Computed values

Formula & Symmetry & Case & Theory & Remark & Result \\
\hline
amorphous In-Zn-O with In:Zn = 1:2 & - & O atom (bonded to 1 In and 3 Zn; 3.32 Å from the defect) at interstitial H (charge -1; as a hydroxyl; nearest metals Zn at 2.2 Å, Zn at 2.5 Å, Zn at 2.6 Å, In at 2.8 Å and In at 2.9 Å) & r2SCAN & not checked against measurements; a learned potential made the glass; it may ionize in a larger cell; metals trap two of the electrons, and in HSE06 such forms are almost never as stable as charge +1; without the cell's charged background, about 0.2 eV higher per unit of positive charge; with the core hole its sign may differ & initial-state O 1s core-level binding energy shift relative to the O average in the defect-free film 0.18 eV; O 1s BE shift (initial state only, same atom, defective minus pristine) -0.33 eV \\
O vacancy near the interface between amorphous HfO2 and monolayer WS2, HfO2 on top & - & a-HfO2 side, 1.6 Å from interface 2, site with 3 Hf nearest neighbors & HISS & one site in one model; one charge is only metastable; the defect moves or rebonds away from this site; not converged with the cell's size; a lower structure may be missing; the same calculation in HSE06 missed its lab check & (+2/0) charge transition level above the VBM of monolayer WS2 3.39 eV \\
magnesium monoxide (MgO) & - & Ti(Mg)-V(O) associate, ground-state configuration in each charge state & HSE06 & the supercell may bias an open shell's anisotropy; not checked against measurements & (dE_f/dε_∥)_min over orientations, (001) biaxial strain, tension positive, q = +1, EF = E_VBM -72 meV/%; max. slope of formation energy vs. (001) biaxial tensile strain across orientational variants of the defect, q = +1, EF = VBM -35 meV/%; strain sensitivity of the defect formation energy under [110] uniaxial tensile stress, signed minimum over orientations (q = +1, Fermi level at VBM) -35 meV/%; formation energy change per unit tensile strain under [110] uniaxial stress, highest value over orientations, q = +1, EF at the valence band maximum -17 meV/% \\
4H-carborundum & P63mc, #186 & C(i)-C(i) associate, 4H polytype, charge +1, Cs symmetry, local vibrational mode: the highest of 4, shared by the defect's C and C & RPBE at r2SCAN's lattice & - & harmonic wavenumber ν̃ 1650 cm-1 \\
CH3CHOH adsorbed on Ru(0001) precovered with 1.3 dmpd per nm² & - & 1.59 nm² cell, dmpd: 2,4-dimethylpentadienyl & r2SCAN+rVV10//rev-vdW-DF2 & the same calculation in rev-vdW-DF2 missed its lab check on clean surfaces; the clean surface's cell may differ in width & adsorption energy relative to that on the clean surface (positive = destabilized) 0.13 eV \\
amorphous In-Ga-Zn oxide (In:Ga:Zn = 1:1:2) & - & In atom (bonded to 6 O; 3.62 Å from the defect) at interstitial H (charge -1; as a hydroxyl; nearest metals Zn at 2.5 Å, Zn at 2.6 Å, Zn at 2.6 Å, Zn at 2.6 Å and In at 2.7 Å) & r2SCAN & such values missed their lab check, which had only other elements; a learned potential made the glass; it may ionize in a larger cell; metals trap two of the electrons, and in HSE06 such forms are almost never as stable as charge +1; includes a lasting rearrangement of the glass & ¹¹⁵In nuclear quadrupole coupling constant (C_Q) 127 MHz; asymmetry parameter of the nuclear quadrupole interaction 0.53 \\
CH2CCHCC* → CHCCHCC* + H* on the Al-terminated NiAl(100) surface & - & - & harmonic transition-state theory on optB88-vdW//rev-vdW-DF2 & the same calculation in rev-vdW-DF2 missed its lab check on barriers & lg(k_fwd/s⁻¹) at 200 °C 6.5; lg(k_fwd/s⁻¹) at 300 °C 7.8; lg(k_fwd/s⁻¹) at 400 °C 8.7; log10 of the reverse reaction rate per site in s⁻¹ at unit coverages and 300 °C 2.4 \\
monoclinic hafnium(IV) oxide & P21/c, #14 & Sc(Hf)-Cu(i) associate, spin state with total moment 1 μB for defect charge +1 and 0 μB for defect charge 0 & HISS & the host also self-traps holes; such values missed their lab check & PL FWHM (0 K, hole capture, initial charge 0) 0.51 eV \\
a-Si2N2O & - & reaction Si-O + H2S → Si-SH + H-O of one molecule with one Si-O bond, scission of a representative 1.64 Å bond, with 1 O and 3 N around the attacked silicon and 2 Si subtending 133° at the leaving oxygen & PBE0-D3(BJ) on r2SCAN+rVV10 geometries & a learned potential made the glass & computed Γ-point band gap of the cell before the molecule is introduced 4.96 eV; computed Γ–Γ gap of the periodic cell at the reactant-complex geometry 5.11 eV \\
α-cristobalite SiO2(101) with 4.9 Q³ silanols/nm² & - & Br atom (bonded to Ta; Br-Ta 2.48 Å; one of 4 alike) of intact adsorbed TaBr5, coverage 0.61 × 10¹⁴ cm⁻² & PBEsol ΔSCF on r2SCAN+rVV10 geometries & not checked against measurements & Br 3d5/2 CLS relative to gas-phase TaBr5 (Br bonded to Ta, averaged over 5 atoms) -1.29 eV \\
amorphous In-Ga-Zn-O (In:Ga:Zn = 2:3:1) & - & O atom (bonded to 1 In and 2 Ga; 3.70 Å from the defect) at an O vacancy (charge 0; the missing O was bonded to 2 In and 1 Ga; nearest metals Ga at 1.5 Å, In at 2.4 Å, In at 2.5 Å, Zn at 2.9 Å and Ga at 2.9 Å) & r2SCAN & such values missed their lab check; a learned potential made the glass & nuclear quadrupole coupling constant C_Q of ¹⁷O 4.78 MHz; asymmetry parameter of the nuclear quadrupole interaction 0.31 \\
amorphous indium hafnium zinc oxide (In:Hf:Zn = 3:1:2 in atomic ratio) with interstitial hydrogen & - & charge state q = -1, hydrogen forming 1.68 and 1.80 Å bonds to Zn and a bond of 2.17 Å to In, with its nearest O at 2.51 Å & r2SCAN & a learned potential made the glass; this method's wavenumbers just missed their lab check & highest-frequency H vibrational mode (harmonic) 1430 cm-1; H Bader charge -0.47 e \\
aqueous cleavage of the Si-H bond of Si(OSiH3)(SiH3)2-H (a cluster model of silicon's native oxide) by HF with H3O⁺ & - & associative mechanism, 3 additional explicit waters, preformed etchant complex at 1 mol/L & ωB97M-V/SMD//B3LYP-D4 & this method missed its lab check & ΔG‡ at 25 °C (maximum rise in G from the reactants or any prior minimum) 82.1 kJ mol⁻¹; base-10 logarithm of the per-bond Eyring rate in s⁻¹ at 25 °C and a pre-associated etchant concentration of 1 mol L⁻¹ -1.6 \\
the reaction Ir(CH2CHCHCH2)(Cp)* → Ir(cyclo[CCHCHCHCH])(CH2CHCHCH2)* + H* on Ir(100) & - & - & harmonic transition-state theory on optB88-vdW//rev-vdW-DF2 & the same calculation in rev-vdW-DF2 missed its lab check on barriers & lg(k_fwd/s⁻¹) at 200 °C 7.4; lg(k_fwd/s⁻¹) at 300 °C 8.4; lg(k_fwd/s⁻¹) at 400 °C 9.1; base-10 logarithm of the reactive sticking coefficient at 300 °C 0.0 \\
Si32C16O48H32 supercell representing OSG (SiCOH) with one CH2 bridge per three oxygen bridges & - & reaction Si-C + HBr → Si-Br + H-C of one molecule with one Si-C bond, product of attack on Si (linked to 2 O, 2 C) with C leaving (linked to 2 H, 2 Si, at 109°/109°/110° to the bond), for one representative linkage of 1.85 Å & r2SCAN+rVV10 & the glass is a bond-switching model & Si–C distance (attacked atom to leaving atom) 3.34 Å; distance between the attacked Si and the Br of the molecule 2.25 Å; distance between the attacking molecule's bromine and the transferring hydrogen 2.46 Å; C···H distance (leaving atom to transferred atom) 1.08 Å \\
Si-O bond rupture in the Si(CF3)(OH)2-OSiH3 model cluster by H3PO4-assisted water attack in aqueous solution, representing a low-k film or a silane monolayer & - & 3 additional explicit water molecules, 1 M etchant, associative mechanism & r2SCAN-D4/SMD//B3LYP-D4 & this method missed its lab check & Gibbs free energy of association of the separated reactants into the reactant complex at 25 °C 7.6 kJ mol⁻¹; Gibbs free energy change at 25 °C from the separated reactants to transition state 1 (Si-O bond-forming step) 36.5 kJ mol⁻¹; ΔG(INT1, adduct) at 25 °C relative to separated reactants 35.1 kJ mol⁻¹; relative Gibbs energy of TS2 (2 H transfers, 25 °C, separated reactants = 0) 44.6 kJ mol⁻¹; relative free energy at 25 °C of the adduct formed as the second intermediate, with the sum of the isolated reactants set to zero 35.0 kJ mol⁻¹; Gibbs energy ΔG of transition state 3 (hydrogen transfer step) with respect to infinitely separated reactants at 25 °C 40.9 kJ mol⁻¹ \\
amorphous In-Ga-Zn-O (In:Ga:Zn = 1:4:1) & - & 102 O atoms, melt-quench model no. 6, without defects & r2SCAN & not checked against measurements; a learned potential made the glass & mean O 1s core-level binding-energy shift in the initial-state approximation for the 23 sites coordinated by 2 Ga and 1 Zn, referenced to the mean of all O sites -0.02 eV; mean O 1s core-level binding-energy shift in the initial-state approximation for the 3 sites coordinated by 2 Ga and 2 Zn, referenced to the mean of all O sites 0.25 eV; average initial-state O 1s binding energy shift of the 21 atoms coordinated by 3 Ga, relative to the average over all O atoms 0.18 eV; mean O 1s core-level binding-energy shift in the initial-state approximation for the 7 sites coordinated by 2 In and 1 Ga, referenced to the mean of all O sites 0.03 eV; mean O 1s core-level binding-energy shift in the initial-state approximation for the 23 sites coordinated by 1 In and 2 Ga, referenced to the mean of all O sites 0.06 eV; mean initial-state ΔEB(O 1s) of the 3 atoms bonded to 1 In, 2 Ga and 1 Zn (vs. mean of all O) 0.03 eV \\
amorphous Ga-Zn-O with Ga:Zn = 1:5 & - & Zn atom (bonded to 4 O; 3.63 Å from the defect) at an O vacancy holding one H (charge +1; as H on metal; the missing O was bonded to 1 Ga and 2 Zn; nearest metals Ga at 1.8 Å, Zn at 1.9 Å, Zn at 2.4 Å, Zn at 3.3 Å and Zn at 3.6 Å) & HSE06 on r2SCAN geometries & such values missed their lab check; a learned potential made the glass & ⁶⁷Zn NQCC (C_Q) -27.0 MHz \\
the reaction Rh(CH2CHCH2)(CO)2* → Rh(CH2CHCH2)(CO)* + CO* on Rh(111) precovered with 2.0 CH2CHCH2 per nm² & - & 1.01 nm² cell & r2SCAN+rVV10//rev-vdW-DF2 & the same calculation in rev-vdW-DF2 missed its lab check on clean surfaces' barriers; no saddle, as the path falls straight to the products; the slab's lower magnetic state isn't used; the top lies below the separated reactants or products & barrier along the proposed path, relative to the adsorbed reactant -0.10 eV; energy of the highest point on the proposed path relative to the gas-phase reactant -3.82 eV \\
amorphous In-Ga-Zn-O (In:Ga:Zn = 10:1:1) & - & Zn atom (bonded to 4 O; 3.83 Å from the defect) at interstitial H (charge -1; as H on metal; nearest metals In at 1.9 Å, In at 2.0 Å, Zn at 2.5 Å, In at 3.0 Å and In at 3.6 Å) & r2SCAN & not checked against measurements; a learned potential made the glass; usually not the lowest form at this charge; without the cell's charged background, about 0.2 eV higher per unit of positive charge; with the core hole its sign may differ & initial-state Zn 1s core-level binding energy shift relative to the Zn average in the defect-free film -0.17 eV; Zn 1s BE shift (initial state only, same atom, defective minus pristine) -0.10 eV \\
bare Ag(111) substrate & - & ordered monolayer of the phosphonic acid C12H24F3O3P (R-PO(OH)2 → RPO3H* + ½ H2, R = 12,12,12-trifluorododecyl), 3.97 molecules/nm², 2 per cell & r2SCAN+rVV10 on rev-vdW-DF2 geometries & this kind of calculation missed its lab check; such changes were mostly too negative & ΔΦ 0.69 eV \\
Co(0001) at a terrace loading of 1.2 F/nm² & - & etch step *Co + *F → CoF(g) (the Co is an adatom, and takes F from the terrace), 0.84 nm² slab cell & r2SCAN+rVV10 & not checked against measurements & activation energy barrier, intermediate as reference 0.32 eV; reverse activation energy from the adsorbed products 0.27 eV \\
non-crystalline Si3N4 with surface concentrations [NH2] = 4.3 nm⁻² and [NH] = 4.3 nm⁻² & - & etch step (*N)3SiF + HCl(g) → (*N)2SiClF + *NH (HCl breaking the Si-N back bond), Si site with initial bond lengths Si-F 1.61 Å and Si-N 1.74, 1.74, 1.75 Å, breaking the 1.74 Å bond, 1.16 nm² cell & r2SCAN+rVV10 & not checked against measurements; its edge-sharing tetrahedra may be unusually reactive; one patch of a glass that a learned potential made; one site of one small amorphous model; the surface is metastable, as it has a lower form & product energy minus the sum of the isolated reactant energies -0.51 eV \\
gas-phase ligand-exchange reaction SiH2ClCH3 + AlH3 → SiH3Cl + AlH2(CH3) & - & - & ωB97X-D3(BJ) & - & Δ‡S at 298 K and 1 bar (singlet PES, referenced to separated reactants) -159.5 J/(mol K); ZPE correction to the singlet barrier height measured from the isolated reactants 14.6 kJ mol⁻¹ \\